Computed values

At the HSE06 level, Mg on C's site next to O on C's site in C (Fd-3m) (charge +2, spin 1, about C3v symmetry, nucleus: C with 4 C at 1.52 to 1.55 Å, 2.32 Å from the atom with the most spin, mean of 3 alike) shows a smallest-magnitude principal component of the carbon-13 HFC tensor of 9.44 MHz, a middle principal component of the carbon-13 HFC tensor (ordered by magnitude) of 9.58 MHz, a ¹³C hyperfine tensor eigenvalue with the largest absolute value of 17.3 MHz and a part of the ¹³C hyperfine constant a_iso due to core-electron spin polarization of -2.50 MHz.